DFT results

Task: estimate the PET-MAD-S 1.6 (machine-learned potential) result for chalcopyrite SnZnAs2.
Answer: bulk modulus B 58 GPa

Q: What does PET-OMat-S (machine-learned potential) give for Al4Ni2CoFeIr4Zr4 (I-42m, #121)?
A: The bulk modulus B is 178 GPa.